At the DFT-PBEsol level, cubic MoCo₂ [Fd3̄m] shows a total magnetic moment per atom of 0.4 Bohr magnetons per atom.

At the revPBE+D3(BJ) level, trigonal CdZn₂S₃ [P3m1] (-3.6% uniaxial deformation along [11̄00], cell otherwise fixed) shows a directionally averaged hole effective mass (harmonic mean) of 0.548 m₀.

At the HSEsol level, rhombohedral scandium orthoaluminate (ScAlO₃) [R3̄] (R3-ordered, unlike-pair fraction 64%) (remark: doubtful: it includes the strain energy of another functional's geometry) shows an energy relative to the ordered R3c structure of 20.46 meV/atom.

According to r²SCAN+D4, Er [Fm-3m] has an electronic density of states near the Fermi level (within about 0.2 eV) of 7.593 states/eV per atom, a spin polarisation near the Fermi level of -81.29 % and a largest atomic spin magnetic moment of 2.681 Bohr magnetons. Experimentally, Er (hcp, P63/mmc) has an ordered moment of 9 μB (for Er, neutron diffraction).

At the DFT-r2SCAN level, half-Heusler TiCoSb [F-43m] (at 6 GPa) shows an average volume per atom of 16 A^3/atom.

According to DFT-PBEsol, Y3In2Al3N8 [Cm] (-2.4% biaxial strain in the (001) plane, other dimensions held) has a strain-induced change in total energy of 20.21 meV/atom and an avg. in-plane stress (+ = tension) of -11.97 GPa.

According to GFN1-xTB (tight binding), trigonal InGa₂P₃ [P3m1] has an elastic stiffness coefficient c44 of 31.11 GPa, a ν (Hill average) of 0.289, a Vickers hardness (empirical model) of 5.260 GPa, a polycrystalline longitudinal elastic wave velocity v_l of 5.356 km s⁻¹, a shear sound speed (polycrystalline) of 2.916 km s⁻¹ and a Θ_D (elastic) of 338.3 K.

At the DFT (LDA) level, monoclinic YLaSi₂O₇ [C2] shows an electron effective mass of 0.55 m₀.

At the DFT-PBEsol level, SnSi3C4 [P-43m] (at 8 GPa) (remark: without LO-TO splitting) shows an ω_max(Γ) of 814 cm⁻¹.

According to DFT-PBE, trigonal MgBe₂P₂ [P3̄m1] (uniaxial [112̄0] strain of -2.4%) has a lowest optical-branch frequency at the BZ center (negative for an imaginary mode) of 159.5 cm⁻¹, a relative permittivity ε_r (electronic contribution, averaged over directions) of 9.641 and a directionally averaged long-wavelength refractive index of 3.105.

At the DFT-PBEsol level, Pb2FeTaO6 [P4/mmm] shows a formation energy per atom of -1.8 eV per atom.

According to DFT-PBEsol, WMo [Cmmm] (-2% biaxial strain in the (001) plane) has an average volume per atom of 15 A^3/atom.

According to GW (G₀W₀@PBE), monoclinic aluminium sulphide (Al₂S₃) [Cc] has a calculated band gap of 4.3 eV. Experiment gives Al2S3 (α, P61) a band gap of 4.1 eV (300 K).

According to PET-OMat-S (machine-learned potential), trigonal barium silicide [P3̄m1] has a lowest optical-branch frequency at the BZ center (negative for an imaginary mode) of 134.5 cm⁻¹.

At the HSE06@PBE level, a sheet of GaS shows a calculated band gap of 3.3 eV.

According to DFT-PBE, orthorhombic CoPt₂Ni [Pmmm] has an electronic density of states near the Fermi level (within about 0.2 eV) of 1.151 states/eV per atom, a mean Fermi speed of 3.106 10⁵ m/s, a spin polarisation near the Fermi level of -59.81 % and a largest atomic spin magnetic moment of 2.055 Bohr magnetons.